Calculated properties

formula	symmetry	theory	magnetic moment per atom [μB/atom]
PtInSn	#216	r²SCAN+rVV10	0.00